Relaxed structures from a DFT study of an ordered alloy with Mo on 1 of 16 Ru sites in Ru (P63/mmc); neutral Ru15Mo cell of symmetry P-6m2, in tension along [0001]

They can include metastable forms, forms that only their symmetry keeps from distorting, and reference structures, such as a clean host or a free molecule. Many lattices were held, and may come from another functional.

The crystal with its guest (Ru15Mo), relaxed in r2SCAN with the lattice free:
{"group": "P-6m2", "cell": {"a": 5.42, "c": 8.556}, "sites": [["Mo", "1e", "2/3", "1/3", 0], ["Ru", "1f", "2/3", "1/3", 0.5], ["Ru", "2h", "1/3", "2/3", 0.2495], ["Ru", "3j", 0.1683, 0.3365, 0], ["Ru", "3k", 0.1691, 0.3382, 0.5], ["Ru", "6n", 0.3309, 0.1654, 0.2516]]}

The crystal with its guest (Ru15Mo), relaxed in r2SCAN with its tensile strain held at 1% and its other strains free:
{"group": "P-6m2", "cell": {"a": 5.408, "c": 8.642}, "sites": [["Mo", "1e", "2/3", "1/3", 0], ["Ru", "1f", "2/3", "1/3", 0.5], ["Ru", "2h", "1/3", "2/3", 0.2494], ["Ru", "3j", 0.1682, 0.3364, 0], ["Ru", "3k", 0.1691, 0.3382, 0.5], ["Ru", "6n", 0.3309, 0.1655, 0.2516]]}

The crystal with its guest (Ru15Mo), relaxed in r2SCAN with its tensile strain held at 2.5% and its other strains free:
{"group": "P-6m2", "cell": {"a": 5.391, "c": 8.77}, "sites": [["Mo", "1a", 0, 0, 0], ["Ru", "1b", 0, 0, 0.5], ["Ru", "2i", "2/3", "1/3", 0.2495], ["Ru", "3j", 0.5014, 0.0028, 0], ["Ru", "3k", 0.5022, 0.0045, 0.5], ["Ru", "6n", 0.1678, 0.3355, 0.2518]]}

The crystal with its guest (Ru15Mo), relaxed in r2SCAN with its tensile strain held at 5% and its other strains free:
{"group": "P-6m2", "cell": {"a": 5.367, "c": 8.984}, "sites": [["Mo", "1a", 0, 0, 0], ["Ru", "1b", 0, 0, 0.5], ["Ru", "2i", "2/3", "1/3", 0.2496], ["Ru", "3j", 0.5012, 0.0023, 0], ["Ru", "3k", 0.5018, 0.0035, 0.5], ["Ru", "6n", 0.1676, 0.3352, 0.2521]]}

The crystal with its guest (Ru15Mo), relaxed in r2SCAN with its tensile strain held at 7.5% and its other strains free:
{"group": "P-6m2", "cell": {"a": 5.346, "c": 9.198}, "sites": [["Mo", "1a", 0, 0, 0], ["Ru", "1b", 0, 0, 0.5], ["Ru", "2i", "2/3", "1/3", 0.2497], ["Ru", "3j", 0.501, 0.0019, 0], ["Ru", "3k", 0.5012, 0.0025, 0.5], ["Ru", "6n", 0.1675, 0.335, 0.2524]]}

The crystal with its guest (Ru15Mo), relaxed in r2SCAN with its tensile strain held at 10% and its other strains free:
{"group": "P-6m2", "cell": {"a": 5.329, "c": 9.412}, "sites": [["Mo", "1a", 0, 0, 0], ["Ru", "1b", 0, 0, 0.5], ["Ru", "2i", "2/3", "1/3", 0.2498], ["Ru", "3j", 0.5009, 0.0018, 0], ["Ru", "3k", 0.5009, 0.0019, 0.5], ["Ru", "6n", 0.1675, 0.335, 0.253]]}

The crystal with its guest (Ru15Mo), relaxed in r2SCAN with its tensile strain held at 12.5% and its other strains free:
{"group": "P-6m2", "cell": {"a": 5.299, "c": 9.626}, "sites": [["Mo", "1e", "2/3", "1/3", 0], ["Ru", "1f", "2/3", "1/3", 0.5], ["Ru", "2h", "1/3", "2/3", 0.2303], ["Ru", "3j", 0.1668, 0.3337, 0], ["Ru", "3k", 0.1682, 0.3364, 0.5], ["Ru", "6n", 0.3323, 0.1662, 0.2627]]}

The crystal with its guest (Ru15Mo), relaxed in r2SCAN with its tensile strain held at 8.75% and its other strains free:
{"group": "P-6m2", "cell": {"a": 5.336, "c": 9.305}, "sites": [["Mo", "1a", 0, 0, 0], ["Ru", "1b", 0, 0, 0.5], ["Ru", "2i", "2/3", "1/3", 0.2497], ["Ru", "3j", 0.501, 0.0019, 0], ["Ru", "3k", 0.5012, 0.0024, 0.5], ["Ru", "6n", 0.1675, 0.335, 0.2528]]}

The crystal with its guest (Ru15Mo), relaxed in r2SCAN with its tensile strain held at 11% and its other strains free:
{"group": "P-6m2", "cell": {"a": 5.32, "c": 9.498}, "sites": [["Mo", "1e", "2/3", "1/3", 0], ["Ru", "1f", "2/3", "1/3", 0.5], ["Ru", "2h", "1/3", "2/3", 0.2497], ["Ru", "3j", 0.1675, 0.3351, 0], ["Ru", "3k", 0.1675, 0.335, 0.5], ["Ru", "6n", 0.3316, 0.1658, 0.2534]]}

The crystal with its guest (Ru15Mo), relaxed in r2SCAN with its tensile strain held at 11.75% and its other strains free:
{"group": "P-6m2", "cell": {"a": 5.309, "c": 9.562}, "sites": [["Mo", "1a", 0, 0, 0], ["Ru", "1b", 0, 0, 0.5], ["Ru", "2i", "2/3", "1/3", 0.2386], ["Ru", "3j", 0.5006, 0.0012, 0], ["Ru", "3k", 0.5017, 0.0034, 0.5], ["Ru", "6n", 0.1675, 0.3349, 0.2615]]}

The crystal with its guest (Ru15Mo), relaxed in r2SCAN with its tensile strain held at 11.37% and its other strains free:
{"group": "P-6m2", "cell": {"a": 5.313, "c": 9.529}, "sites": [["Mo", "1a", 0, 0, 0], ["Ru", "1b", 0, 0, 0.5], ["Ru", "2i", "2/3", "1/3", 0.2394], ["Ru", "3j", 0.5006, 0.0012, 0], ["Ru", "3k", 0.5014, 0.0028, 0.5], ["Ru", "6n", 0.1674, 0.3348, 0.2586]]}

The crystal with its guest (Ru15Mo), relaxed in PBEsol with the lattice free:
{"group": "P-6m2", "cell": {"a": 5.395, "c": 8.528}, "sites": [["Mo", "1e", "2/3", "1/3", 0], ["Ru", "1f", "2/3", "1/3", 0.5], ["Ru", "2h", "1/3", "2/3", 0.2495], ["Ru", "3j", 0.168, 0.336, 0], ["Ru", "3k", 0.1688, 0.3375, 0.5], ["Ru", "6n", 0.331, 0.1655, 0.2516]]}

The crystal with its guest (Ru15Mo), relaxed in PBEsol with its tensile strain held at 1% and its other strains free:
{"group": "P-6m2", "cell": {"a": 5.383, "c": 8.613}, "sites": [["Mo", "1e", "2/3", "1/3", 0], ["Ru", "1f", "2/3", "1/3", 0.5], ["Ru", "2h", "1/3", "2/3", 0.2495], ["Ru", "3j", 0.168, 0.3359, 0], ["Ru", "3k", 0.1687, 0.3374, 0.5], ["Ru", "6n", 0.3311, 0.1656, 0.2516]]}

The crystal with its guest (Ru15Mo), relaxed in PBEsol with its tensile strain held at 2.5% and its other strains free:
{"group": "P-6m2", "cell": {"a": 5.367, "c": 8.741}, "sites": [["Mo", "1e", "2/3", "1/3", 0], ["Ru", "1f", "2/3", "1/3", 0.5], ["Ru", "2h", "1/3", "2/3", 0.2496], ["Ru", "3j", 0.1678, 0.3357, 0], ["Ru", "3k", 0.1684, 0.3369, 0.5], ["Ru", "6n", 0.3314, 0.1657, 0.2518]]}

The crystal with its guest (Ru15Mo), relaxed in PBEsol with its tensile strain held at 5% and its other strains free:
{"group": "P-6m2", "cell": {"a": 5.342, "c": 8.954}, "sites": [["Mo", "1e", "2/3", "1/3", 0], ["Ru", "1f", "2/3", "1/3", 0.5], ["Ru", "2h", "1/3", "2/3", 0.2497], ["Ru", "3j", 0.1676, 0.3353, 0], ["Ru", "3k", 0.168, 0.336, 0.5], ["Ru", "6n", 0.3317, 0.1658, 0.252]]}

The crystal with its guest (Ru15Mo), relaxed in PBEsol with its tensile strain held at 7.5% and its other strains free:
{"group": "P-6m2", "cell": {"a": 5.323, "c": 9.168}, "sites": [["Mo", "1e", "2/3", "1/3", 0], ["Ru", "1f", "2/3", "1/3", 0.5], ["Ru", "2h", "1/3", "2/3", 0.2498], ["Ru", "3j", 0.1675, 0.335, 0], ["Ru", "3k", 0.1676, 0.3353, 0.5], ["Ru", "6n", 0.3318, 0.1659, 0.2524]]}

The crystal with its guest (Ru15Mo), relaxed in PBEsol with its tensile strain held at 10% and its other strains free:
{"group": "P-6m2", "cell": {"a": 5.305, "c": 9.381}, "sites": [["Mo", "1e", "2/3", "1/3", 0], ["Ru", "1f", "2/3", "1/3", 0.5], ["Ru", "2h", "1/3", "2/3", 0.2498], ["Ru", "3j", 0.1675, 0.335, 0], ["Ru", "3k", 0.1675, 0.3351, 0.5], ["Ru", "6n", 0.3317, 0.1659, 0.253]]}

The crystal with its guest (Ru15Mo), relaxed in PBEsol with its tensile strain held at 12.5% and its other strains free:
{"group": "P-6m2", "cell": {"a": 5.276, "c": 9.594}, "sites": [["Mo", "1e", "2/3", "1/3", 0], ["Ru", "1f", "2/3", "1/3", 0.5], ["Ru", "2h", "1/3", "2/3", 0.2335], ["Ru", "3j", 0.1671, 0.3343, 0], ["Ru", "3k", 0.1681, 0.3363, 0.5], ["Ru", "6n", 0.332, 0.166, 0.2623]]}

The crystal with its guest (Ru15Mo), relaxed in PBEsol with its tensile strain held at 11.25% and its other strains free:
{"group": "P-6m2", "cell": {"a": 5.292, "c": 9.487}, "sites": [["Mo", "1e", "2/3", "1/3", 0], ["Ru", "1f", "2/3", "1/3", 0.5], ["Ru", "2h", "1/3", "2/3", 0.2421], ["Ru", "3j", 0.1673, 0.3346, 0], ["Ru", "3k", 0.1676, 0.3352, 0.5], ["Ru", "6n", 0.3317, 0.1659, 0.2573]]}

The crystal with its guest (Ru15Mo), relaxed in PBEsol with its tensile strain held at 10.63% and its other strains free:
{"group": "P-6m2", "cell": {"a": 5.297, "c": 9.434}, "sites": [["Mo", "1e", "2/3", "1/3", 0], ["Ru", "1f", "2/3", "1/3", 0.5], ["Ru", "2h", "1/3", "2/3", 0.2452], ["Ru", "3j", 0.1674, 0.3348, 0], ["Ru", "3k", 0.1677, 0.3353, 0.5], ["Ru", "6n", 0.3319, 0.1659, 0.2557]]}

The crystal with its guest (Ru15Mo), relaxed in RPBE with the lattice free:
{"group": "P-6m2", "cell": {"a": 5.481, "c": 8.655}, "sites": [["Mo", "1a", 0, 0, 0], ["Ru", "1b", 0, 0, 0.5], ["Ru", "2i", "2/3", "1/3", 0.2495], ["Ru", "3j", 0.5015, 0.003, 0], ["Ru", "3k", 0.5023, 0.0046, 0.5], ["Ru", "6n", 0.1678, 0.3355, 0.2514]]}

The crystal with its guest (Ru15Mo), relaxed in RPBE with its tensile strain held at 1% and its other strains free:
{"group": "P-6m2", "cell": {"a": 5.469, "c": 8.742}, "sites": [["Mo", "1a", 0, 0, 0], ["Ru", "1b", 0, 0, 0.5], ["Ru", "2i", "2/3", "1/3", 0.2495], ["Ru", "3j", 0.5015, 0.0029, 0], ["Ru", "3k", 0.5022, 0.0044, 0.5], ["Ru", "6n", 0.1677, 0.3354, 0.2515]]}

The crystal with its guest (Ru15Mo), relaxed in RPBE with its tensile strain held at 2.5% and its other strains free:
{"group": "P-6m2", "cell": {"a": 5.453, "c": 8.872}, "sites": [["Mo", "1a", 0, 0, 0], ["Ru", "1b", 0, 0, 0.5], ["Ru", "2i", "2/3", "1/3", 0.2495], ["Ru", "3j", 0.5014, 0.0027, 0], ["Ru", "3k", 0.502, 0.0041, 0.5], ["Ru", "6n", 0.1676, 0.3353, 0.2516]]}

The crystal with its guest (Ru15Mo), relaxed in RPBE with its tensile strain held at 5% and its other strains free:
{"group": "P-6m2", "cell": {"a": 5.429, "c": 9.088}, "sites": [["Mo", "1a", 0, 0, 0], ["Ru", "1b", 0, 0, 0.5], ["Ru", "2i", "2/3", "1/3", 0.2496], ["Ru", "3j", 0.5011, 0.0023, 0], ["Ru", "3k", 0.5016, 0.0031, 0.5], ["Ru", "6n", 0.1675, 0.335, 0.2518]]}

The crystal with its guest (Ru15Mo), relaxed in RPBE with its tensile strain held at 7.5% and its other strains free:
{"group": "P-6m2", "cell": {"a": 5.409, "c": 9.305}, "sites": [["Mo", "1a", 0, 0, 0], ["Ru", "1b", 0, 0, 0.5], ["Ru", "2i", "2/3", "1/3", 0.2497], ["Ru", "3j", 0.5009, 0.0019, 0], ["Ru", "3k", 0.5011, 0.0021, 0.5], ["Ru", "6n", 0.1674, 0.3348, 0.2521]]}

The crystal with its guest (Ru15Mo), relaxed in RPBE with its tensile strain held at 10% and its other strains free:
{"group": "P-6m2", "cell": {"a": 5.392, "c": 9.521}, "sites": [["Mo", "1a", 0, 0, 0], ["Ru", "1b", 0, 0, 0.5], ["Ru", "2i", "2/3", "1/3", 0.2497], ["Ru", "3j", 0.5009, 0.0018, 0], ["Ru", "3k", 0.5008, 0.0015, 0.5], ["Ru", "6n", 0.1674, 0.3349, 0.2526]]}

The crystal with its guest (Ru15Mo), relaxed in RPBE with its tensile strain held at 12.5% and its other strains free, with forces of up to 0.13 eV/Å left:
{"group": "P-6m2", "cell": {"a": 5.364, "c": 9.737}, "sites": [["Mo", "1e", "2/3", "1/3", 0], ["Ru", "1f", "2/3", "1/3", 0.5], ["Ru", "2h", "1/3", "2/3", 0.2356], ["Ru", "3j", 0.167, 0.334, 0], ["Ru", "3k", 0.1681, 0.3362, 0.5], ["Ru", "6n", 0.332, 0.166, 0.263]]}

The crystal with its guest (Ru15Mo), relaxed in RPBE with its tensile strain held at 11.25% and its other strains free:
{"group": "P-6m2", "cell": {"a": 5.379, "c": 9.629}, "sites": [["Mo", "1e", "2/3", "1/3", 0], ["Ru", "1f", "2/3", "1/3", 0.5], ["Ru", "2h", "1/3", "2/3", 0.2407], ["Ru", "3j", 0.1673, 0.3347, 0], ["Ru", "3k", 0.1679, 0.3358, 0.5], ["Ru", "6n", 0.3321, 0.166, 0.2576]]}

The crystal with its guest (Ru15Mo), relaxed in RPBE with its tensile strain held at 10.63% and its other strains free:
{"group": "P-6m2", "cell": {"a": 5.385, "c": 9.576}, "sites": [["Mo", "1a", 0, 0, 0], ["Ru", "1b", 0, 0, 0.5], ["Ru", "2i", "2/3", "1/3", 0.2463], ["Ru", "3j", 0.5008, 0.0016, 0], ["Ru", "3k", 0.5011, 0.0022, 0.5], ["Ru", "6n", 0.1673, 0.3347, 0.255]]}

The crystal with its guest (Ru15Mo), relaxed in RPBE with its tensile strain held at 15% and its other strains free:
{"group": "P-6m2", "cell": {"a": 5.335, "c": 9.954}, "sites": [["Mo", "1e", "2/3", "1/3", 0], ["Ru", "1f", "2/3", "1/3", 0.5], ["Ru", "2h", "1/3", "2/3", 0.2227], ["Ru", "3j", 0.1663, 0.3327, 0], ["Ru", "3k", 0.1684, 0.3367, 0.5], ["Ru", "6n", 0.3333, 0.1667, 0.2682]]}
